HSE06 gives Y3As5O12 in R3 a net spin moment of 0.00 Bohr magnetons per atom. HSEsol gives AgAlTe2 in I-42d a net spin moment of 0.00 Bohr magnetons per atom. r²SCAN+rVV10 gives GaYCaGeTe2 in R-3m a net spin moment of 0.00 Bohr magnetons per atom. r²SCAN gives dirhenium heptoxide in P21/c a net spin moment of 0.00 Bohr magnetons per atom.